compound & system & functional & remark & transition-state level on the energy profile, with the gas-phase reactant as zero [eV] \\
\hline
reaction Ru(cymene)(tmm)* → Ru(cymene)* + tmm* on Ru(0001) precovered with 5.0 O per nm² & 1.59 nm² cell, cymene: p-cymene, tmm: trimethylenemethane & r²SCAN+rVV10//rev-vdW-DF2 & the same calculation in rev-vdW-DF2 missed its lab check on clean surfaces' barriers; the path may rise further; any barrier to entering the layer is left out; only an estimate, as no saddle converged & -0.44 \\